Calculated properties

the gas-phase dissociation ZnMe2(SMe2)⁻ (in loosely held pieces) → ZnMe(SMe2) + CH3⁻ was studied in ωB97M-V//ωB97X-D3(BJ) (remark: not checked against measurements; the ion is at best metastable; a dipole-bound anion wouldn't show in this basis), where its energy of dissociation at 0 K equals 3.15 eV.

Within ωB97M-V//ωB97X-D3(BJ), the gas-phase dissociation ZrCl4(NHMe2)⁻ → ZrCl4⁻ + HNMe2 (remark: not checked against measurements) is found to have an energy of dissociation at 0 K of 0.77 eV.